DFT results

1. α-cristobalite SiO2(101) with 4.9 single silanols per nm², band of the rock of CH3 bonded to Si (mixed with the antisymmetric Si-C stretch of CH3 bonded to Si; the 3rd highest in wavenumber of 3 such; 2 modes per cell) at the reacting site before the step O-SiMe3* + AlMe3 → O-AlMe2* + SiMe4 (earlier: SiMe3(NMe2) binds at O-H and loses NMe2 as HNMe2), 1.6 nm² cell: r²SCAN+rVV10 (remark: such values missed their lab check in r2SCAN+rVV10; less sure, as it couples to atoms that were held) harmonic vibrational frequency (intensity-weighted average) 666 cm-1, harmonic wavenumber with deuterium substituted for hydrogen 502 cm-1